First-principles data

Within DFT (PBEsol), LaEuV₂O₈ (space group No. 119) is found to have a density of states within about 0.4 eV of the Fermi level of 0.701 states/eV per atom, a spin polarisation near the Fermi level of 95.14 % and a largest spin moment on one atom of 5.987 μB.
Within DFT (PBEsol), Pb_{In} (next to 1 As and 3 Sb) in In₃AsSb₂ (space group No. 156) (1/12 substitution) is found to have a density of states within about 0.4 eV of the Fermi level of 0.127 states/eV per atom.
Within DFT (PBEsol), Na substituting for Zr (site 3 of 3) in Hf3Zr2Sn (space group Pmm2) (1 in 8) is found to have a density of states within about 0.4 eV of the Fermi level of 0.948 states/eV per atom.
Sb_{Ga}⁰ in In₂GaAlSb₄ (space group No. 156) (32-atom simulation cell) was studied in DFT (PBE), where its density of states within about 0.4 eV of the Fermi level equals 0.141 states/eV per atom.